Crystal, Symmetry, Method, Enthalpy of formation [eV/atom], observed
CsLu3As2Se2, R-3m, r2SCAN+rVV10, -1.8, -
Dy2VO5, P21/c, r2SCAN+U, -3.5, -
NaBiSnS4, Pnma, r2SCAN, -0.7, -
thorium oxide difluoride (ThOF2), P63/mmc, r2SCAN+rVV10, -4.4, ThOF2 (phase not stated): formation enthalpy -1669 kJ/mol (298 K)
rubidium hexafluorobismuthate (RbBiF6), P42/m, PBE0, -2.3, -
Cr3O2F4, P41212, r2SCAN+rVV10, -2.7, -
ScAl(SH)2S2, P1, r2SCAN+rVV10, -1.1, -
NpTcB4, Cmmm, r2SCAN, -0.6, -
Mg2HfTiO6, R3, r2SCAN, -3.3, -
La2Pd6Ge, Fm-3m, r2SCAN, -0.8, -
Mg2Rh3Bi, P-3m1, r2SCAN, -0.4, -
RaLaCoTiO6, R-3, r2SCAN+U, -2.9, -
rubidium lead trifluoride (RbPbF3), Pnma, r2SCAN, -2.7, -
NbFeGa, P-62m, r2SCAN, -0.2, -
barium sulphate (BaSO4), I41/a, PBE, -2.2, BaSO4 (Pnma): formation enthalpy -2.5448 eV/atom (298 K)
Mg3MnS4, Cmmm, r2SCAN, -1.5, -